Simulation summary

crystal	symmetry	functional	result
Tl2WCl8 (thallium tungsten chloride)	No. 12	r2SCAN+rVV10	first-neighbor distance r(W–Cl) 2.29 Å; first-neighbor distance r(Tl–Cl) 2.82 Å
YbPd2Si2	I4/mmm	r²SCAN	smallest silicon–silicon separation d_min 2.33 Å; first-neighbor distance r(Pd–Si) 2.45 Å; first-neighbor distance r(Yb–Si) 3.15 Å
KScS4 (potassium scandium sulfide)	No. 125	r²SCAN	smallest sulfur–sulfur separation d_min 2.10 Å; first-neighbor distance r(Sc–S) 2.72 Å; first-neighbor distance r(K–S) 3.27 Å
Ce2SiS5	P21/c	r²SCAN	first-neighbor distance r(Si–S) 2.11 Å; first-neighbor distance r(Ce–S) 2.82 Å
Sr6ZnIn intermetallic	No. 139	r²SCAN	first-neighbor distance r(Sr–In) 3.46 Å; first-neighbor distance r(Sr–Zn) 3.46 Å; smallest strontium–strontium separation d_min 3.79 Å
BaSrZnO3	Cmcm	r²SCAN	first-neighbor distance r(Zn–O) 1.94 Å; first-neighbor distance r(Sr–O) 2.49 Å; first-neighbor distance r(Ba–O) 2.75 Å
Tl3Y2AcTe6 (thallium yttrium actinium telluride)	No. 12	r2SCAN+rVV10	first-neighbor distance r(Y–Te) 3.10 Å; first-neighbor distance r(Ac–Te) 3.28 Å; first-neighbor distance r(Tl–Te) 3.36 Å
DyPdGe (dysprosium palladium germanide)	No. 59	r²SCAN	first-neighbor distance r(Pd–Ge) 2.53 Å; first-neighbor distance r(Dy–Pd) 2.93 Å; first-neighbor distance r(Dy–Ge) 3.00 Å
LiPb2InI6	R3	r2SCAN+rVV10	first-neighbor distance r(Li–I) 3.02 Å; first-neighbor distance r(Pb–I) 3.18 Å; first-neighbor distance r(In–I) 3.32 Å
Li14Cd2O9 (lithium cadmium oxide)	No. 147	r²SCAN	first-neighbor distance r(Li–O) 1.83 Å; first-neighbor distance r(Cd–O) 2.09 Å
KF·4H2O	No. 14	r2SCAN+rVV10	first-neighbor distance r(O–H) 0.97 Å; first-neighbor distance r(H–F) 1.70 Å; first-neighbor distance r(K–O) 2.74 Å
Na2CdSnO4	P2/m	r²SCAN	first-neighbor distance r(Sn–O) 2.05 Å; first-neighbor distance r(Cd–O) 2.29 Å; first-neighbor distance r(Na–O) 2.36 Å
Sc4RhPt3 intermetallic	No. 123	r²SCAN	first-neighbor distance r(Sc–Pt) 2.83 Å; first-neighbor distance r(Sc–Rh) 2.83 Å
Y2Th intermetallic	No. 166	r²SCAN	first-neighbor distance r(Y–Th) 3.50 Å
Cs3Nd2DyO6 (cesium neodymium dysprosium oxide)	No. 12	r²SCAN	first-neighbor distance r(Dy–O) 2.33 Å; first-neighbor distance r(Nd–O) 2.43 Å; first-neighbor distance r(Cs–O) 3.07 Å
Tm6Zn23 intermetallic	No. 225	r²SCAN	smallest zinc–zinc separation d_min 2.54 Å; first-neighbor distance r(Tm–Zn) 3.04 Å
CuRhS2	R3m	r²SCAN	first-neighbor distance r(Cu–S) 2.17 Å; first-neighbor distance r(Rh–S) 2.34 Å
Hf2ZrTaN4	P2/m	r²SCAN	first-neighbor distance r(Hf–N) 2.22 Å; first-neighbor distance r(Ta–N) 2.26 Å; first-neighbor distance r(Zr–N) 2.28 Å
Y3CoPt intermetallic	No. 14	r²SCAN	first-neighbor distance r(Co–Pt) 2.53 Å; first-neighbor distance r(Y–Co) 2.65 Å; first-neighbor distance r(Y–Pt) 2.88 Å
Ti4Co3Pd	R-3m	r²SCAN	first-neighbor distance r(Ti–Co) 2.54 Å; first-neighbor distance r(Ti–Pd) 2.67 Å
KHC3O2	P21/c	r²SCAN	first-neighbor distance r(H–C) 1.09 Å; first-neighbor distance r(C–O) 1.26 Å; first-neighbor distance r(K–O) 2.69 Å
Ce3Zn11 intermetallic	No. 71	r²SCAN	smallest zinc–zinc separation d_min 2.49 Å; first-neighbor distance r(Ce–Zn) 3.04 Å
CeAuBr6 (cerium gold bromide)	No. 12	r2SCAN+rVV10	first-neighbor distance r(Au–Br) 2.58 Å; first-neighbor distance r(Ce–Br) 2.71 Å
Na2TlGdI6 (sodium thallium gadolinium iodide)	No. 5	r2SCAN+rVV10	first-neighbor distance r(Gd–I) 3.05 Å; first-neighbor distance r(Na–I) 3.15 Å; first-neighbor distance r(Tl–I) 3.40 Å
Mg2BiBr (magnesium bismuth bromide)	No. 63	r2SCAN+rVV10	first-neighbor distance r(Mg–Br) 2.53 Å; first-neighbor distance r(Mg–Bi) 2.90 Å
MgHfIrCu intermetallic	No. 216	r²SCAN	first-neighbor distance r(Hf–Ir) 2.75 Å; first-neighbor distance r(Mg–Cu) 2.75 Å
ScCoAl3	Pnma	r²SCAN	first-neighbor distance r(Co–Al) 2.33 Å; first-neighbor distance r(Sc–Co) 2.87 Å
Na5RuO5 (sodium ruthenium oxide)	No. 12	r²SCAN	first-neighbor distance r(Ru–O) 1.94 Å; first-neighbor distance r(Na–O) 2.19 Å
Sc2Ag4In	R-3m	r²SCAN	smallest silver–silver separation d_min 2.82 Å; first-neighbor distance r(Sc–Ag) 2.83 Å; first-neighbor distance r(Ag–In) 2.85 Å
YZrSi2 (yttrium zirconium silicide)	No. 26	r²SCAN	smallest silicon–silicon separation d_min 2.45 Å; first-neighbor distance r(Zr–Si) 2.82 Å; first-neighbor distance r(Y–Si) 2.85 Å
C9H11NO3S	No. 2	r2SCAN+rVV10	first-neighbor distance r(C–H) 1.08 Å; first-neighbor distance r(O–N) 1.22 Å; first-neighbor distance r(C–O) 1.44 Å; first-neighbor distance r(C–S) 1.82 Å
CrRe2Se4 (chromium rhenium selenide)	No. 1	r²SCAN	first-neighbor distance r(Cr–Se) 2.44 Å; first-neighbor distance r(Re–Se) 2.46 Å